Crystal  Space group  Functional  Result  experimental value
Sn2HfO6  P21/c, No. 14  r2SCAN+rVV10  density 7.95 g/cm³; energy above competing phases 25 meV/atom; cohesive energy 5.98 eV/atom  -
Al7O2F17  C2/c, No. 15  r2SCAN meta-GGA  formation energy -3.72 eV per atom  -
YSe2F  P21/m, No. 11  r2SCAN+rVV10  formation energy -2.27 eV per atom  -
ReIn6O12 (0001)  R-3, No. 148  r2SCAN meta-GGA  work function 4.68 eV  -
Cr7N  C2/m, No. 12  r2SCAN meta-GGA  volume 12.4 Å³ per atom  -
AlFeTi  Cmcm, No. 63  r2SCAN meta-GGA  shear modulus 78 GPa; Young's modulus 195 GPa  -
ZnSiO3  I-4m2, No. 119  r2SCAN meta-GGA  density 3.18 g/cm³; energy above competing phases 122 meV/atom; cohesive energy 5.30 eV/atom  ZnSiO3 (ilmenite, R-3): density = 5.253 g/cm³ (X-ray density, powder X-ray diffraction)
YFeSc2O6  Ibca  r2SCAN+U  largest atomic moment 4.02 μB; magnetisation 0.00 T; lead of parallel spins over the best other order -4 meV per magnetic atom  -